First-principles data

formula, space group, functional, B_0 [GPa]
Hf3TiAu4, Fmm2, MACE-MPA-0 (machine-learned potential), 128
Mg3Ta2TiOs6, Cmmm, HSE06, 210
tetragonal BaSrCa2Sb2O, "I4mm, tetragonal", PBEsol, 45
orthorhombic TaPt, "Pmma, orthorhombic", PBEsol, 270